Computed values

1. S for Si in plane 2 (site 1, with 4 Si as neighbours) at a contact of amorphous Ti0.50Si0.50 on Si, sample 23: r²SCAN (VASP, relaxed) E_seg relative to the bulk -0.992 eV, change in n-type Schottky barrier height -0.384 eV, dopant-induced volume change 0.369 Å3
2. Σ7(123) copper grain boundary containing an interstitial oxygen impurity at site 1: PET-MAD (a learned potential) energy of segregation per defect -0.86 eV, grain boundary excess volume 0.528 angstrom
3. the insertion of Al(OH) into H3C-SiH3: CCSD(T) at the basis limit insertion barrier relative to separated reactants 176.84 kJ mol⁻¹, net energy change from reactants to products -68.50 kJ mol⁻¹, singlet–triplet gap of the inserting species 295.92 kJ mol⁻¹
4. O on the Ru(0001) surface under +2% strain following a 30 L O2 exposure at 400 K: the mean of r²SCAN and BEEF-vdW differential O adsorption energy at the final coverage -2.01 eV, ⟨E_ads(O)⟩ -2.48 eV
5. a (20-21) grain boundary in Ru with O in hole 1 and O in hole 3: PET-MAD (a learned potential) energy of segregation per defect -1.28 eV, GB energy -0.886 J/m2, grain boundary excess volume 0.620 angstrom
6. oxygen on a monolayer of Ag on Zr on Ag(111) at +2% strain: PET-MAD (a learned potential) adsorption energy of atomic oxygen at 1/4 monolayer coverage -1.78 eV, adsorption energy E_ads of the O added between 1/4 and 1/2 ML -0.33 eV, differential Ead of O (θ from 1/2 to 1 ML) 0.995 eV, perpendicular stretch frequency ν⊥ of O adatoms at 1/4 ML 359 cm-1
7. As-doped a-Ti0.50(Si,Ge)0.50/Si0.5Ge0.5 contact stack (sample 7, dopant substituted for Ge at site 3 of the amorphous film, local environment of 1 Ti and 3 Si): HSE06 + spin-orbit coupling E_seg relative to the bulk -1.21 eV, change in n-type Schottky barrier height -0.126 eV
8. B-on-Ge defect in atomic layer 3 (site 3, next to 3 Ge and 1 Si atoms) of the Si0.5Ge0.5/amorphous Ti0.50(Si,Ge)0.50 junction, sample 13: DFT-r2SCAN dopant-induced volume change -12.6 Å3, residual energy after dopant removal 0.00068 eV, residual volume change after dopant removal (absolute value) 0.18 Å3
9. Ge migration along the Si⁰–Si²⁺–O path at the Si(001)/SiO2 interface (model A, entry 3, Si–Si distance 2.40 Å, Si–O–Si angle 126°): PET-MAD (a learned potential) reaction energy ΔE for the diffusion step 0.229 eV, migration energy 0.789 eV
10. Σ = 5 (310) boundary in iridium containing chlorine in interstitial void 1: PET-MAD (a learned potential) energy of segregation per defect -1.03 eV, grain boundary excess volume 1.24 angstrom
11. oxygen adsorbed on +6%-strained Mo(110) with a subsurface Re layer: PET-MAD (a learned potential) adsorption energy of atomic oxygen at 1/4 monolayer coverage -5.37 eV, adsorption energy E_ads of the O added between 1/4 and 1/2 ML -5.03 eV, differential Ead of O (θ from 1/2 to 1 ML) -4.42 eV, perpendicular stretch frequency ν⊥ of O adatoms at 1/4 ML 457 cm-1
12. Ga-on-Si defect in atomic layer 3 (site 1, next to 4 Si atoms) of the Si/amorphous Ti0.50Si0.50 junction, sample 26: a tunnelling model on r²SCAN (our DFT code, on VASP's structure) log10 of the specific contact resistance in Ω cm² -8.86
13. Cu Σ5(310) GB + 2 O_i (sites 1, 2) + C_i (site 3): PET-MAD (a learned potential, grain ang: 15, relaxed ang: 11) energy of segregation per defect -0.865 eV, GB energy -1.11 J/m2, grain boundary excess volume 1.60 angstrom
14. H jump around site 31 in a-SiO2 model E (path P→Si⁴⁺→CH2, P and CH2 on O sites, Si-O-Si = 120°, 120°): DFT-HSE06 formation energy with respect to the atom in crystalline silicon -2.91 eV, migration energy 2.80 eV
15. Al migration along O-Si⁴⁺-O in a-SiO2 (model B, around site 27, Si-O-Si angles 128° and 129°): PET-MAD (a learned potential) reaction energy ΔE for the diffusion step 0.307 eV, migration energy 0.954 eV
16. Si-site In at the junction of amorphous Hf0.50Si0.50 with Si (sample no. 4, layer 2, site no. 3, local environment: 1 Hf, 4 Si): r²SCAN (VASP, relaxed, spin orbit: False) E_seg relative to the bulk -0.985 eV, change in n-type Schottky barrier height 0.133 eV, dopant-induced volume change 1.89 Å3
17. Tl hopping along O-Si⁴⁺-O at a Si(110)/SiO2 interface, model C (around 9: Si-O-Si 133° and 155°) with charge +1: PET-MAD (a learned potential) reaction energy ΔE for the diffusion step 5.53 eV, migration energy 6.32 eV
18. In-on-Si defect in atomic layer 2 (site 2, next to 4 Si atoms) of the Si/amorphous Ti0.50Si0.50 junction, sample 4: PET-MAD (a learned potential, unrelaxed) E_seg relative to the bulk -0.457 eV
19. Σ7(123) copper grain boundary containing an interstitial carbon impurity at site 2: DFT-r2SCAN energy of segregation per defect -0.812 eV, GB energy 0.418 J/m2, grain boundary excess volume 0.395 angstrom, specific resistance AR 0.5413 fΩ m²
20. C diffusion via the S-Si⁴⁺-O path with S substituting for O at the SiO2/Si(110) interface (model A, -2.0% strain, around 21, ∠Si-O-Si = 141° and 117°): PET-MAD (a learned potential) formation energy with respect to the atom in crystalline silicon 2.48 eV, reaction energy ΔE for the diffusion step 1.99 eV
21. CBr2 insertion into H3C-SnH3: CCSD(T) at the basis limit insertion barrier relative to separated reactants 36.67 kJ mol⁻¹, net energy change from reactants to products -300.60 kJ mol⁻¹, singlet–triplet gap of the inserting species 75.66 kJ mol⁻¹
22. a Σ11(113) grain boundary in Ir with its roomy atom taken out: PET-MAD (a learned potential) energy of segregation per defect -0.106 eV, GB energy 2.42 J/m2, grain boundary excess volume 0.999 angstrom
23. H migrating along Zn-Si³⁺-O (Zn substituting for Si⁰) at the Si(110)/SiO2 interface (model H, entry 52, Si-Si bond length 2.31 Å, Si-O-Si bond angle 146°) under +1.0% strain in charge state -1: DFT-HSE06 formation energy relative to the equally charged host, with the atom's chemical potential taken in crystalline Si -2.70 eV, reaction energy ΔE for the diffusion step 1.36 eV
24. a Σ13(510) grain boundary in Cu, second form: LDA (VASP, on a learned potential's structure) GB energy 1.19 J/m2
25. elementary fluorine diffusion step along Si⁰–Si³⁺–O in structure A of the (111)-oriented Si–SiO2 interface (-1 charge state, entry 45 with Si–Si = 2.36 Å and Si–O–Si = 141°): HSE06 (CP2K, on relaxed structures) reaction energy ΔE for the diffusion step -1.41 eV, migration energy 0 eV
26. a-Ti0.50(Si,Ge)0.50/Si0.5Ge0.5 contact sample 3 with interstitial S in the film (site 3, neighbors: 3 Ti, 3 Ge, 1 Si): r²SCAN (VASP, relaxed) E_seg relative to the bulk -1.86 eV, change in n-type Schottky barrier height 0.135 eV, dopant-induced volume change 15.3 Å3
27. B-on-Si defect in atomic layer 4 (site 1, next to 4 Si atoms) of the Si/amorphous Ti0.50Si0.50 junction, sample 1: DFT-r2SCAN dopant-induced volume change -12.5 Å3, residual energy after dopant removal 0.00048 eV, residual volume change after dopant removal (absolute value) 0.0080 Å3
28. (11-22) grain boundary in ruthenium doped interstitially with carbon at position 1: PET-MAD (a learned potential) energy of segregation per defect -0.998 eV, grain boundary excess volume 0.279 angstrom
29. P for Si in plane 2 (site 4, with 3 Ti and 3 Si as neighbours) at a contact of amorphous Ti0.50Si0.50 on Si, sample 17: a tunnelling model on HSE06 + spin-orbit coupling log10 of the specific contact resistance in Ω cm² -9.14
30. Si hopping along O-Si⁴⁺-NH(for O) at a rough Si(001)/SiO2 interface (around 1: Si-O-Si 115° and 132°) at +3.9% strain: DFT-HSE06 formation energy with respect to the atom in crystalline silicon 3.57 eV, reaction energy ΔE for the diffusion step 1.36 eV
31. the reaction of two HF with F2(HO)Si-OSiH3: MP2 (PySCF, basis: jun-cc-pV(Q+d)Z) E_act 0.174 eV, ΔE_rxn -0.080 eV
32. Rh Σ5(210) GB with interstitial H (site 2) and substitutional Cl (large-volume site): PET-MAD (a learned potential) energy of segregation per defect -1.00 eV, grain boundary excess volume 1.91 angstrom